DFT results

r²SCAN run on Rh5YP2 (Immm) finished: interband ε2 (0.5 eV) = 47, interband ε2 (0.75 eV) = 38, interband ε2 (1 eV) = 38, interband ε2 (1.25 eV) = 38, interband ε2 (1.5 eV) = 36, interband ε2 (2 eV) = 22
r2SCAN+rVV10 run on GaLaBa2S5 (Cmc2_1) finished: mean Bader basin volume (Ba) = 26.2 Å³, mean Bader basin volume (La) = 21.1 Å³, mean Bader basin volume (Ga) = 13.1 Å³, mean Bader basin volume (S) = 31.7 Å³
r2SCAN+SOC run on C11H11ClFeSi (Cc) finished: valence spin splitting = 19 meV, conduction spin splitting = 13 meV, conduction spin splitting coefficient α = 0.07 eV Å
r²SCAN run on ZnCo2Ge2 (Pmma) finished: nearest neighbours (Co–Ge) = 2.35 Å, nearest neighbours (Zn–Zn) = 2.50 Å
HSE run on C4H6PtS6 (P2_1/c) finished: theoretical least direct gap = 1.92 eV, theoretical band gap with spin-orbit coupling = 1.86 eV, theoretical least direct gap with spin-orbit coupling = 1.90 eV
r2SCAN+rVV10 run on Tl2Se (P-3m1) finished: interband ε2 (0.5 eV) = 0.01, interband ε2 (0.75 eV) = 0.42, interband ε2 (1 eV) = 0.77, interband ε2 (1.25 eV) = 4.2, interband ε2 (1.5 eV) = 5.5, interband ε2 (2 eV) = 11
r²SCAN run on NiCaGeSi2 (I4mm) finished: states at the Fermi level = 0.27 per eV per atom
HSE run on CsK2I3 (Immm) finished: theoretical band gap = 4.90 eV
r²SCAN run on TiNaCsO3 (Cmcm) finished: electron density of states mass = 2.2 m_e, effective density of conduction states at 300 K = 8.4e+19 per cm³, distance to the next conduction band = 0.65 eV, hole mass = 2.2 m_e, hole density of states mass = 6.3 m_e, effective density of valence states at 300 K = 4e+20 per cm³
r²SCAN run on V2HgRb2O7 (R-3m) finished: distance to the next valence band = 0.00 eV
r²SCAN run on In13Mg3 (P4/mmm) finished: bulk modulus = 44 GPa
r²SCAN run on Pt2Co3Nb2 (C2/m) finished: density = 12.8 g/cm³
r²SCAN run on Ga2Ca8Si (C2/m) finished: shear modulus = 18.4 GPa, Young's modulus = 45.2 GPa, Poisson ratio = 0.23, density = 2.43 g/cm³, hydrostatic bulk modulus = 26.5 GPa, universal anisotropy index = 1.4
r²SCAN run on Ag4RhMg5 (P4/mmm) finished: nearest neighbours (Mg–Rh) = 2.69 Å, nearest neighbours (Mg–Ag) = 2.85 Å
r2SCAN+rVV10 run on Sn3K2Br8 (C2/m) finished: band centre from the valence band top (filled shells, Br 4p) = -2.17 eV
r²SCAN run on Nd2LaK3O6 (C2/m) finished: hole mass (along b) = 2.4 m_e, hole mass (at 22° from the normal to the ab plane) = 2.6 m_e, hole mass (along [10−1]) = 8.1 m_e